First-principles data

AgHg2InS4 (Pmn21); r2SCAN, an upper bound; polar well depth: 101.8 meV per atom; energy barrier for polarization reversal: 101.8 meV per atom